crystal & space group & case & theory & result \\
\hline
Bi2SbSe3 & P-3m1 & - & r²SCAN & density ρ 6.97 g/cm³; ΔE vs. competing phases 3 meV per atom; cohesive energy (E$_{coh}$) 2.80 eV atom⁻¹; electronic density of states at the Fermi level N(E$_{F}$) 0.03 per eV per atom \\
Li3Be2PbAs & P-4m2 & no spin & r²SCAN & density ρ 5.03 g/cm³; cohesive energy (E$_{coh}$) 2.78 eV atom⁻¹ \\
Zr$_{7}$Pd$_{16}$Ga$_{8}$Sb & Fm$\bar{3}$m, No. 225 & - & PBEsol & density ρ 9.64 g/cm³; ΔE vs. competing phases 103 meV per atom; electronic density of states at the Fermi level N(E$_{F}$) 0.66 per eV per atom \\
η-Ti3N2 & R-3m & no spin & r²SCAN & density ρ 5.11 g/cm³; cohesive energy (E$_{coh}$) 6.39 eV atom⁻¹; electronic density of states at the Fermi level N(E$_{F}$) 0.345 per eV per atom \\
TaNb2C3 & Immm & - & r²SCAN & density ρ 9.95 g/cm³; ΔE vs. competing phases 15 meV per atom; cohesive energy (E$_{coh}$) 7.93 eV atom⁻¹; electronic density of states at the Fermi level N(E$_{F}$) 0.33 per eV per atom \\
ZrCuAu & I4mm, No. 107 & - & r²SCAN & density ρ 11.38 g/cm³; ΔE vs. competing phases 60 meV per atom; cohesive energy (E$_{coh}$) 4.70 eV atom⁻¹; electronic density of states at the Fermi level N(E$_{F}$) 0.32 per eV per atom \\
Gd3SnO & Pm-3m & - & r2SCAN+rVV10 & density ρ 9.03 g/cm³; ΔE vs. competing phases 82 meV per atom; cohesive energy (E$_{coh}$) 5.48 eV atom⁻¹; electronic density of states at the Fermi level N(E$_{F}$) 0.63 per eV per atom \\
BiSbTe & P3m1 & - & r2SCAN+rVV10 & density ρ 7.59 g/cm³; ΔE vs. competing phases 8 meV per atom; cohesive energy (E$_{coh}$) 2.76 eV atom⁻¹; electronic density of states at the Fermi level N(E$_{F}$) 0.04 per eV per atom \\
CaPtIn$_{5}$ & P4/mmm, No. 123 & - & r²SCAN & density ρ 8.08 g/cm³; ΔE vs. competing phases 16 meV per atom; cohesive energy (E$_{coh}$) 3.32 eV atom⁻¹; electronic density of states at the Fermi level N(E$_{F}$) 0.33 per eV per atom \\
Bi$_{3}$ScO$_{6}$ & R$\bar{3}$, No. 148 & - & r²SCAN & density ρ 7.95 g/cm³; ΔE vs. competing phases 59 meV per atom; cohesive energy (E$_{coh}$) 4.66 eV atom⁻¹ \\
TiP$_{2}$S$_{6}$ & Fdd2, No. 43 & - & r²SCAN & density ρ 2.12 g/cm³; ΔE vs. competing phases -45 meV per atom; cohesive energy (E$_{coh}$) 3.93 eV atom⁻¹ \\
Mo$_{3}$Zn$_{2}$N & P4$_{1}$32, No. 213 & - & r²SCAN & density ρ 9.26 g/cm³; ΔE vs. competing phases 33 meV per atom; cohesive energy (E$_{coh}$) 4.31 eV atom⁻¹; electronic density of states at the Fermi level N(E$_{F}$) 0.54 per eV per atom \\
AgRhTe$_{4}$ & P2/m, No. 10 & - & r2SCAN+rVV10 & density ρ 7.60 g/cm³; ΔE vs. competing phases 27 meV per atom; cohesive energy (E$_{coh}$) 3.38 eV atom⁻¹; electronic density of states at the Fermi level N(E$_{F}$) 0.34 per eV per atom \\
Li$_{3}$Pu$_{2}$Rh$_{4}$ & P$\bar{3}$m1, No. 164 & - & r²SCAN & density ρ 10.61 g/cm³; ΔE vs. competing phases -31 meV per atom; cohesive energy (E$_{coh}$) 4.11 eV atom⁻¹; electronic density of states at the Fermi level N(E$_{F}$) 0.35 per eV per atom \\
BaBiO$_{2}$(NO$_{3}$) & Cm, No. 8 & - & r²SCAN & density ρ 5.49 g/cm³; ΔE vs. competing phases -20 meV per atom; cohesive energy (E$_{coh}$) 4.40 eV atom⁻¹ \\
Ni$_{7}$MoO$_{16}$ & P$\bar{1}$, No. 2 & - & r2SCAN+U+rVV10 & density ρ 5.22 g/cm³; ΔE vs. competing phases 258 meV per atom \\